Simulation summary

When a N-on-O substitution complexed with a Ga-on-Mg substitution in MgO (charge +1, spin 1/2, about C2v symmetry, nucleus: Mg with 5 O at 2.04 to 2.13 Å and 1 N at 2.17 Å, 2.17 Å from the atom with the most spin, mean of 4 alike) is calculated with DD-PBE0 on HSE06 geometries, the Voronoi spin population of the atom is 0.015 electrons.
We ran DD-PBE0 on HSE06 geometries on an Y-on-Zr substitution complexed with a F-on-O substitution in zircon-type ZrSiO₄ (charge +1, spin 1/2, about C1 symmetry, nucleus: Y with 7 O at 2.15 to 2.62 Å and 1 F at 2.34 Å, part of the defect, 2.62 Å from the atom with the most spin) and found that its Voronoi spin population of the atom is 0.001 electrons.
When Ba on Hf's site next to Sn on Hf's site in monoclinic HfO2 (space group P21/c) (charge -1, spin 1/2, about C1 symmetry, nucleus: Hf with 7 O at 1.98 to 2.34 Å, 2.23 Å from the atom with the most spin) is calculated with HSE06, the Voronoi spin population of the atom is -0.014 electrons, the net s-electron spin within the atom's projector augmented-wave sphere is -0.001 electrons, the p-orbital spin population in the atom's PAW sphere is -0.001 electrons and the integrated d spin density inside the atomic PAW sphere is -0.013 electrons.
When Hf on Al's site next to Zr on Al's site in wurtzite AlN (space group P63mc) (charge 0, spin 1, about Cs symmetry, nucleus: Al with 4 N at 1.86 to 1.90 Å, 3.2 Å from the atom with the most spin, mean of 2 alike) is calculated with HSE06 (remark: the ground state is unsure), the Voronoi spin population of the atom is 0.006 electrons, the net s-electron spin within the atom's projector augmented-wave sphere is 0.001 electrons and the p-orbital spin population in the atom's PAW sphere is 0.002 electrons.
When a Nb-on-Sn substitution complexed with an In-on-Sn substitution in rutile SnO₂ (charge +1, spin 1/2, about Cs symmetry, nucleus: Sn with 6 O at 2.01 to 2.18 Å, 2.18 Å from the atom with the most spin) is calculated with DD-PBE0 on HSE06 geometries, the Voronoi spin population of the atom is -0.006 electrons.
We ran r2SCAN on HSE06 geometries on W on Hf's site next to a vacancy of Zr in HfZrO4 (space group Pc) (polar orthorhombic phase, Hf and Zr in alternate (001) planes, charge -3, spin 1/2, about C1 symmetry, nucleus: Zr with 7 O at 2.03 to 2.26 Å, 3.75 Å from the atom with the most spin) and found that its Voronoi spin population of the atom is 0.011 electrons.
We ran r2SCAN on HSE06 geometries on interstitial Zn in zinc-blende SiGe (space group F-43m) (an ordered alloy, charge +1, spin 1/2, about Td symmetry, nucleus: Si with 4 Ge at 2.40 Å, 7.22 Å from the atom with the most spin, mean of 4 alike) and found that its Voronoi spin population of the atom is 0.001 electrons.
When a Fe-on-In substitution in InP (charge -1, spin 2, about D2d symmetry, nucleus: In with 4 P at 2.54 to 2.57 Å, 4.12 Å from the atom with the most spin, mean of 4 alike) is calculated with PBEsol on HSE06 geometries (remark: a mean over unlike nuclei or directions; another electronic state than HSE06's), the Voronoi spin population of the atom is 0.011 electrons.